{"compound": "Al3Ga3P2As4", "space_group": "P-4m2", "system": "1 + 1 superlattice", "method": "HSE06@PBE", "calculated band gap [eV]": 1.9}
{"compound": "ordered Cd0.5Zn0.5O", "space_group": "P4/mmm", "method": "LDA", "remark": "doubtful", "density of states N(E) averaged over approximately EF ± 0.4 eV [states/eV per atom]": 0.040}
{"compound": "ordered Sn0.5Ge0.5SSe", "space_group": "P3m1", "system": "(2+2) SL", "method": "PBE+D3(BJ)", "volume per atom [Å^3/atom]": 22}
{"compound": "InTe", "system": "sheet, two layers, parallel, Te over In", "method": "HSE06", "remark": "doubtful", "VBM depth below vacuum [eV]": 5.4}
{"compound": "SnS2", "system": "sheet, two layers, parallel, S over Sn", "method": "PBE+D3(BJ)", "EA [eV]": 5.4}
{"compound": "gallium(II) sulfide (GaS)", "system": "nanosheet, bilayer, 180° twist, S on top of Ga", "method": "SCAN", "EA [eV]": 3.8}
{"compound": "Cs2Ca2Br3Cl3", "space_group": "P-6m2", "system": "1 + 1 superlattice", "method": "PBE", "volume per atom [Å^3/atom]": 38}
{"compound": "BaCdAsF", "space_group": "P4/nmm", "method": "PBEsol", "remark": "doubtful: it includes the strain energy of another functional's geometry", "formation enthalpy [eV atom⁻¹]": -1.8}
{"compound": "PtSe2", "system": "sheet, two layers, turned 180°, Se over a deeper Se", "method": "LDA", "calculated lowest direct band-gap energy E_dir [eV]": 1.060}
{"compound": "VPO3", "system": "nanosheet, 2L, θ = 0°, O aligned over a deeper O atom", "method": "HSE06", "remark": "doubtful", "maximum atom-resolved spin moment [μ_B]": 2.327}
{"compound": "rubidium tin bromide (RbSnBr3)", "space_group": "Pm-3m", "method": "r2SCAN", "directionally averaged hole effective mass (harmonic mean) [m_e]": 0.067}
{"compound": "molybdenum disulfide (MoS2)", "system": "nanosheet, 2L, θ = 0°, S-over-hollow registry", "method": "optB86b-vdW", "remark": "doubtful", "EA [eV]": 4.3}